DFT results

Crystal; Symmetry; Functional; G [GPa]; Young modulus [GPa]
Nb12BeAl4SiC6; P-6; r²SCAN; 119; 294
TaNb38O40; P1, No. 1; r²SCAN; 148; 373
Hf3TiWC4; Cm, No. 8; r²SCAN; 157; 383
Na4Mg4GaAl3H24; P-31c; r²SCAN; 20; 49
BiAsO3; P21/c, No. 14; r²SCAN; 15; 38
Heusler Rh2MnGe; Fm-3m, No. 225; r²SCAN; 65; 178
L10 PtHg; -; r²SCAN; 36; 102
GeSi2N4; R-3, No. 148; r²SCAN; 115; 298